First-principles data

Compound; Case; Functional; Remark; Result
amorphous Al2O3 surface with an OH density of 7.2 nm⁻²; "reaction C2H5O* + H* → EtOH at a full inhibitor layer of ethanol (bound by EtOH + OH* → C2H5O* + H2O; 5.4 per nm²), 1.11 nm² surface unit cell"; transition-state theory on r2SCAN+rVV10; "this method missed its lab check on layers' densities and losses; one patch of a glass that a learned potential made; the slab has a lower form"; "Arrhenius activation energy of the forward reaction (250 °C) 0.22 eV; log10 of the prefactor of the forward reaction in s⁻¹ (250 °C) 12.8; log10 of the rate constant of the forward reaction in s⁻¹ (250 °C) 10.7; log10 of the reverse rate constant in s⁻¹ (250 °C) 11.3; Arrhenius activation energy of desorption of the gaseous product (250 °C) 0.74 eV; log10 of the prefactor of desorption of the gaseous product in s⁻¹ (250 °C) 16.9"
amorphous HfO2 with 6.7 OH per nm²; "reaction C6H11O* + H* → C6H12O at a full inhibitor layer of 3-hexyne (bound by hexyne + H* → C6H11*; 2.5 per nm²), 1.19 nm² cell"; transition-state theory on rev-vdW-DF2//r2SCAN+rVV10; "r2SCAN+rVV10 missed its lab check on layers' densities and losses; one patch of a glass that a learned potential made"; "Arrhenius activation energy of the forward reaction (250 °C) 0.52 eV; log10 of the rate constant of the forward reaction in s⁻¹ (250 °C) 8.5; log10 of the reverse rate constant in s⁻¹ (250 °C) 11.9; Arrhenius activation energy of desorption of the gaseous product (250 °C) 0.96 eV; log10 of the rate constant of desorption of the gaseous product in s⁻¹ (250 °C) 8.8"